[HISS] HfO2 [Pca21], Mg substituting for Hf (Mg_Hf), net magnetization 0 μB (q = 0), 1 μB (q = -1) (remark: one charge is never the lowest (negative U); one vibration describes it poorly; such values missed their lab check): effective vibrational quantum ħΩ at charge 0 along the generalized coordinate Q between charge states 0 and -1 = 82 meV, S (q = -1, from the q = 0 geometry) = 130, effective vibrational quantum ħΩ at charge -1 along the generalized coordinate Q between charge states 0 and -1 = 36 meV
[HSE06] alpha-quartz SiO2 [P3221], S–F complex (S_O–F_O), charge 0, spin 1/2, about C1 symmetry, nucleus: O with 2 Si at 1.61 Å, 5.04 Å from the atom with the most spin (remark: this charge is never the stable one): ¹⁷O HFC principal value Aii (lowest in magnitude) = -2.98 MHz, oxygen-17 hyperfine interaction tensor eigenvalue with the middle absolute value = -2.99 MHz, ¹⁷O A-tensor eigenvalue of largest magnitude = -4.47 MHz, core spin-polarisation contribution to A_iso(¹⁷O) = 0.28 MHz